- O12 S1 Se4 Ti1 [P-1]: DFT (PBEsol) volume 13.7 Å³/atom
- Cr1 Mn2 [Fd-3m]: WC (remark: doubtful: it includes the strain energy of another functional's geometry) E_form 0.10 eV/atom
- Al2 Co1 Nb1 W2 [Pmma]: DFT (PBEsol) DOS near E_F (about ±0.4 eV) 0.815 states/eV per atom, Hill-averaged shear modulus G_H 46.90 GPa, Hill-averaged Young's modulus 130.8 GPa, Poisson's ratio (Hill) 0.394, longitudinal sound speed in the polycrystalline material 4.955 km s⁻¹, polycrystalline transverse sound velocity 2.072 km s⁻¹
- Al1 As2 Ga2 P1 [P3m1]: PBEsol+D3 average electron effective mass 0.10 m0